Simulation summary

When the (010) surface plane of Sc₂MnFeCGe₂ [Cm] (film thickness 3.7 Å) is calculated with LDA (remark: doubtful: it includes the strain energy of another functional's geometry), the surface energy is 2.30 J/m².
We ran PBEsol+DMFT on L12 TiPd₃ and found that its largest lasting moment of a d shell in the paramagnet is 0.221 μB and its largest instantaneous moment of a d shell is 1.602 μB.
When the (110) surface plane of Ta₂WMn [P4/mmm] (film thickness 11.0 Å) is calculated with WC, the work function is 4.76 eV.
When SrZrPd₂ [P4/mmm] is calculated with PBEsol, the density of states within about 0.2 eV of the Fermi level is 0.616 states/eV per atom, the mean Fermi velocity is 4.097 10⁵ m/s, the shear modulus (Hill average) is 31.13 GPa, the Young's modulus (Hill average) is 82.76 GPa, the elastic constant C11 is 126.7 GPa and the elastic constant C12 is 72.78 GPa.
We ran r²SCAN+SOC on the neutral point defect V_{La} (site 1 of 2) in La₂ScZrAs₄ [P2/m] (32 atoms/cell) and found that its density of states within about 0.4 eV of the Fermi level is 0.169 states/eV per atom.
We ran PBEsol on the point defect Al_{Zn} in Zn₂MnPN₄ [Fmm2] (substitution level 1/8) (remark: doubtful) and found that its net spin moment of the cell is 0.003 μB and its largest spin moment on one atom is 3.387 μB.
We ran PBEsol on LaCO₃F [P6̄2m] (remark: doubtful) and found that its mean electron effective mass is 8.18 electron masses.
We ran r²SCAN+rVV10 on Co₃NiSe₂S₆ [C2/m] and found that its density is 5.128 g/cm³, its mean distance to the nearest neighbour is 2.248 Å, its lattice constant a is 9.731 Å, its lattice constant b is 6.716 Å, its lattice constant c is 7.569 Å and its β of the conventional cell is 129.9 °.
We ran r2SCAN on P substituting for Ag in chalcopyrite AgGaS2 [I-42d] (1 in 10) and found that its calculated widest gap near the Fermi level is 0.925 eV and its calculated gap between filled and empty levels is 0.925 eV. Experimentally, undoped AgGaS2 (chalcopyrite, I-42d) has a band gap of 2.73 eV (300 K).
We ran r2SCAN on CaPdAs [Amm2] and found that its volume is 21.4 Å³ per atom.
When the (110) surface of TiIr2In [P4/mmm] (10.5 Å film) is calculated with mBEEF (remark: doubtful: it includes the strain energy of another functional's geometry), the surface energy is 1.91 J/m².
When the point defect Se_{P} (site 5 of 5) in Ga₅Al₃P₅As₃ [Pm] (substitution level 1/10) is calculated with HSE06 (remark: doubtful: it includes the strain energy of another functional's geometry), the substitution energy is 0.67 eV.
When Be2Cd2STe3 [Pmm2] is calculated with GLLB-SC, the calculated band gap is 1.95 eV.
We ran r²SCAN+D3(BJ) on the point defect Sr_{Mg} in MgVI₄ [R3̄m] (substitution level 1/4) and found that its lattice constant a is 4.187 Å, its lattice constant c is 41.13 Å, its mean distance from the doped site to its 6 nearest neighbours is 3.141 Å and its change in volume per atom is 3.953 %.
We ran WC on the (100) surface plane of Y₂Ni₂Sn [P4/mbm] (film thickness 7.3 Å) and found that its work function is 2.51 eV.
When Bi substituting for Ag in Ti2Ag [I4/mmm] (1 in 9) is calculated with HSE06, the substitution energy is -0.03 eV.